Computed values

Task: estimate the r2SCAN meta-GGA result for trigonal BaCoAsO<sub>6</sub> (No. 149) (on the lattice of BaRhAsO6).
Answer: net spin moment 0.22 μB/atom

Task: estimate the HSE06 hybrid DFT result for hexagonal Mo<sub>2</sub>SnC (No. 187) (on the lattice of Mo2GaC).
Answer: calculated band gap E<sub>g</sub> 0.00 eV

Task: estimate the MS-B86bl result for cubic CaIn<sub>3</sub> (No. 225).
Answer: E<sub>form</sub> -0.25 eV atom⁻¹

Task: estimate the r2SCAN meta-GGA result for tetragonal AgCuTl<sub>2</sub>S<sub>4</sub> (No. 121).
Answer: volume per atom 23.9 Å³ per atom

Q: What does OFR2 give for tetragonal ScLa<sub>2</sub>Y (No. 123)?
A: The E<sub>form</sub> is 0.08 eV atom⁻¹.

Q: What does MS2 give for BaSrCa2As2O (I4mm)?
A: The volume per atom is 25.7 Å³ per atom.

Task: estimate the GGA-PBEsol result for hexagonal HfTiCSb (No. 187) (on the lattice of HfZrCSb).
Answer: calculated band gap E<sub>g</sub> 0.00 eV

Q: What does PET-MAD-S 1.6 (machine-learned potential) give for orthorhombic ScGe (No. 63) (-0.8% biaxial strain in the (001) plane)?
A: The lowest zone-centre optic mode frequency (negative when imaginary) is 105.0 1/cm.

Q: What does r2SCAN meta-GGA give for Cd3Zn3S5Se (P3m1)?
A: The volume per atom is 22.9 Å³ per atom.

Q: What does optB88-vdW give for cubic ScTiNi<sub>4</sub> (No. 216)?
A: The volume per atom is 13.0 Å³ per atom.

Task: estimate the HSE06 hybrid DFT result for BaSrF2 (R-3m) (remark: doubtful: it includes the strain energy of another functional's geometry).
Answer: E<sub>form</sub> -2.99 eV atom⁻¹

Q: What does GGA-PBEsol give for Sc9Hf2Zr (Immm) (remark: without LO-TO splitting)?
A: The highest phonon wavenumber at q = 0 (without LO–TO splitting) is 208 1/cm.